Simulation summary

LT-Mo2ZrO8 was studied in r2SCAN, where its highest polar LO phonon frequency equals 1017 cm^-1.
Within r2SCAN, Pb3Zn3WO14P2 in P321 is found to have a highest polar LO phonon frequency of 1105 cm^-1.
Within r2SCAN, LaSeO4F in C2/m is found to have a highest polar LO phonon frequency of 994 cm^-1.
EuBi2O4Br in P4/mmm was studied in r2SCAN and HSE06, where its highest polar LO phonon frequency equals 524 cm^-1.
Ca5Se4S in Immm was studied in r2SCAN and r2SCAN+rVV10, where its highest polar LO phonon frequency equals 302 cm^-1.
Within r2SCAN, Sr4BaO5 in C2/m is found to have a highest polar LO phonon frequency of 465 cm^-1.
Within r2SCAN, MgCa2SrF8 in P2/m is found to have a highest polar LO phonon frequency of 497 cm^-1.
Bi2(SO4)(TeO3)2 in C2/c was studied in r2SCAN, where its highest polar LO phonon frequency equals 1152 cm^-1.
Ag2BaSiTe2Se2 in C2 was studied in r2SCAN and r2SCAN+rVV10, where its highest polar LO phonon frequency equals 426 cm^-1.
Zn3CdO4 in P3m1 was studied in r2SCAN, where its highest polar LO phonon frequency equals 581 cm^-1.
Within r2SCAN, Na2H4Te2O7 in P-1 is found to have a highest polar LO phonon frequency of 3445 cm^-1.
ScBiF6 in R-3 was studied in r2SCAN, where its highest polar LO phonon frequency equals 591 cm^-1.
TiZnCu2S4 in I-42m was studied in r2SCAN, where its highest polar LO phonon frequency equals 440 cm^-1.
Within r2SCAN and r2SCAN+rVV10, Ba5OSe4 in I4 is found to have a highest polar LO phonon frequency of 301 cm^-1.
BeMgSi2As4 in I-4 was studied in r2SCAN, where its highest polar LO phonon frequency equals 482 cm^-1.
Within r2SCAN+U and HSE06, Cr4OF11 in P2 is found to have a highest polar LO phonon frequency of 705 cm^-1.
Within r2SCAN and r2SCAN+rVV10, Au2SrGeS4 in I222 is found to have a highest polar LO phonon frequency of 388 cm^-1.
Within r2SCAN and r2SCAN+rVV10, Sn3As4 in P-43m is found to have a highest polar LO phonon frequency of 237 cm^-1.
Within r2SCAN, In3BiSr2O8 in R3m is found to have a highest polar LO phonon frequency of 595 cm^-1.
MoYO3 in Pnma was studied in r2SCAN+U and HSE06, where its highest polar LO phonon frequency equals 688 cm^-1.
Ba2B2O5 in P21/c was studied in r2SCAN, where its highest polar LO phonon frequency equals 1471 cm^-1.
RbZnH2Se2O6Br in P2/c was studied in r2SCAN, where its highest polar LO phonon frequency equals 3188 cm^-1.
cubic perovskite KMnF3 in Pm-3m was studied in r2SCAN+U and HSE06, where its highest polar LO phonon frequency equals 505 cm^-1.
PaBr4 in I41/amd was studied in r2SCAN+rVV10 and HSE06 (remark: has imaginary modes), where its highest polar LO phonon frequency equals 213 cm^-1.
Within r2SCAN and r2SCAN+rVV10, GaInZnTeSe3 in P1 is found to have a highest polar LO phonon frequency of 256 cm^-1.
Within r2SCAN and r2SCAN+rVV10, cubic Cs3Sb is found to have a highest polar LO phonon frequency of 94 cm^-1.
AuRbBr4 in P21/c was studied in r2SCAN and r2SCAN+rVV10, where its highest polar LO phonon frequency equals 251 cm^-1.
Within r2SCAN and r2SCAN+rVV10, BaCu2GeSe4 in P3121 is found to have a highest polar LO phonon frequency of 283 cm^-1.
Within r2SCAN, Ti2BaO5 in Pnma is found to have a highest polar LO phonon frequency of 912 cm^-1.
Within r2SCAN, La2Zr2O5Se2 in I4/mmm is found to have a highest polar LO phonon frequency of 944 cm^-1.
Within r2SCAN and r2SCAN+rVV10, In3ZnAsSe4 in P1 is found to have a highest polar LO phonon frequency of 245 cm^-1.
MgSr3SiN4 in Pnna was studied in r2SCAN, where its highest polar LO phonon frequency equals 790 cm^-1.